According to HSE06+D3, TlInSe2 in I4/mcm has a calculated minimum direct band gap of 0.93 eV, a calculated fundamental gap including spin–orbit effects of 0.71 eV, a mass per unit volume of 7.46 g/cm3 and an energy above the convex hull of competing phases of -48 meV/atom. As measured, it has a smallest direct gap of 1.36 eV (TlSe type, single crystal, forbidden direct transition fit, optical absorption), a band gap of 1.1 eV and a density of 7.18 g/cm³ (tetragonal, single crystal, 293 K).
At the r²SCAN+D4 level, Bi2Li7S2Br9 in I4/mmm shows a mass per unit volume of 4.32 g/cm3 and an energy above the convex hull of competing phases of 64 meV/atom.
At the PBEsol+DMFT at 600 K level, Fe3Sr3O8 in Cm (double counting: following, kelvin: 600) shows a proportion of states on the magnetic ions at that gap's poorer edge of 12 %.
According to HSE06, WHgTe2 in P-6m2 has a calculated energy band gap of 1.51 eV.
At the PBE level, ReV3B4 in Cm shows an atomic volume of 9.3 Å³ per atom.
At the rev-vdW-DF2 level, NO3Cl in Pc shows a mass per unit volume of 1.82 g/cm3 and an energy above the convex hull of competing phases of 45 meV/atom.
At the r²SCAN level, Mg3Pt5O8 in P-4m2 shows a formation energy of -1.20 eV per atom.
At the r²SCAN level, TlNi2Y in Pmma shows a bulk modulus K of 96 GPa.
According to r²SCAN+rVV10, Sc2KPS2 in R-3m has a calculated energy band gap of 0.66 eV.
At the r²SCAN level, ordered K0.5Li0.5BeAs in P4mm shows a mass per unit volume of 3.07 g/cm3, an energy above the convex hull of competing phases of 42 meV/atom and a cohesive energy per atom of 3.16 eV per atom.
At the r²SCAN level, AlPd6La in I4/mmm shows a mass per unit volume of 10.08 g/cm3, an energy above the convex hull of competing phases of 34 meV/atom, a cohesive energy per atom of 4.72 eV per atom and a N(EF) of 0.25 per eV per atom.
At the r²SCAN level, NaPd2Sb2 in I4/mmm shows an atomic volume of 23.1 Å³ per atom.